Compound; Symmetry; Case; Method; Remark; Result
gaseous Co(CO)2(NO)(py); -; name: dicarbonyl(nitrosyl)(pyridine)cobalt; G0W0@ωB97X-D3(BJ)//ωB97X-D3(BJ); "not checked against measurements; spin-contaminated"; "IE of occupied level 1, numbered from the top with degenerate levels merged 7.2 eV; IE of occupied level 2, numbered from the top with degenerate levels merged 7.4 eV; IE of occupied level 3, numbered from the top with degenerate levels merged 8.0 eV; IE of occupied level 4, numbered from the top with degenerate levels merged 8.3 eV; IE of occupied level 5, numbered from the top with degenerate levels merged 9.1 eV; IE of occupied level 6, numbered from the top with degenerate levels merged 10.4 eV"
bare tetragonal SrTiO3(001), SrO-ended; -; ordered monolayer of the alcohol C12H26O (R-OH → RO* + H*, R = dodecyl, H* on a surface anion), 3.3 molecules/nm², 1 per cell; rev-vdW-DF2; -; "count of tail torsion angles in the gauche state 0 per cell; average number of molecule–surface bonds 2 per molecule; bond length ⟨r(O_mol–Sr_surf)⟩ 2.60 Å"
bilayer of GaSe-type Ga2SeTe (Te-Ga-Ga-Se from the bottom) on ZrSe2 in AbC AccA stacking; -; stacking sequence read from the bottom up, capital letters denote anions, lattice-matched by strain; r²SCAN+rVV10; "not checked against measurements; rough, as the gap is nearly or fully closed"; "Γ-point valence band edge referenced to the upper vacuum level -5.460 eV; share of the VBM partial charge density in layer 1 from the bottom 0.00 %; share of the VBM partial charge density in layer 2 from the bottom 100 %; CBM energy at the M point referenced to the top-surface vacuum level -5.341 eV; fraction of the CBM probability density in layer 1 from the bottom 99 %; fraction of the CBM probability density in layer 2 from the bottom 1 %"
Si-Ge bond breaking by F⁻(aq) in SiGe modeled as a SiF₃-Ge(GeH₃)₃ cluster; -; 3 additional explicit water molecules, 1 M etchant, associative mechanism; ωB97M-V/C-PCM//B3LYP-D4; "this method missed its lab check; the change with temperature is unreliable; rough, as its top isn't a saddle; ωB97M-V's barriers for Ge and SiGe are far above those from measured etch rates"; log10 of the reaction rate per bond in 1/s from the Eyring equation at 80 °C with 1 M etchant 5.9
α-quartz O₂Si; P3₂21; Cd replacing Si (CdSi), charge +1, spin 3/2, about C1 symmetry, nucleus: Si with 4 O at 1.59 to 1.66 Å, 3.78 Å from the atom with the most spin; hybrid DFT (HSE06); a lower, rearranged state exists; "∫(ρ↑ − ρ↓) dV over the atom's Voronoi cell -0.010 electrons; site-projected net spin of s character (PAW sphere) -0.004 electrons; p-orbital spin population in the atom's PAW sphere -0.010 electrons"
Si(111), with one H on each top Si atom; -; etch step I2(g) → I (on a further Si) + I (on a further Si), with the surface's Si-Si parted, and Si-H formed (the first reaction of I2 near the Si-Si back bond of (*Si)3SiI), 1.15 nm² cell; r²SCAN+rVV10; -; "vibrational zero-point correction to ΔE‡ with respect to the pre-reaction adsorption complex -0.05 eV; zero-point correction to the barrier measured from the separated reactants -0.04 eV; ΔZPE for reactant adsorption 0.01 eV; zero-point energy difference, product minus isolated reactants 0.00 eV"
aqueous-phase reaction of H₃PO₄, aided by H₃O⁺, with the silicon nitride model compound Si(NH₂)₃-NH₂ to break the Si–N bond; -; extra explicit H2O: 3, etchant: 1 mol/L, preassociated, mechanism: associative; PBE0-D3(BJ)/SMD//B3LYP-D4; "this method missed its lab check; ωB97M-V's Si-N barriers are far below those from measured etch rates"; "ΔG‡ at 25 °C (maximum rise in G from the reactants or any prior minimum) 58.5 kJ/mol; base-10 logarithm of the per-bond Eyring rate in s⁻¹ at 25 °C and a pre-associated etchant concentration of 1 mol L⁻¹ 2.5"
restructured form of amorphous Al₂O₃ with OH; -; recoil ejection of Al(OH) from the surface, Al(OH) given 17.14 eV along the outward surface normal as one unit, bound by 3 Al-O bonds, Al 1.63 Å beneath the top atom, 1.11 nm² cell, T = 0 K, one MD run, leaving fragment counted as the kicked atoms and any ligands that stayed on them, without those that detached; r²SCAN molecular dynamics; a learned potential made the glass; "drag-back force on the escaping fragment at 6.26 fs 5.46 eV/Å; drag-back force on the escaping fragment at 12.77 fs 6.48 eV/Å; drag-back force on the escaping fragment at 19.71 fs 6.77 eV/Å; drag-back force on the escaping fragment at 28.73 fs 6.56 eV/Å; drag-back force on the escaping fragment at 40.56 fs 5.96 eV/Å; drag-back force on the escaping fragment at 58.51 fs 1.68 eV/Å"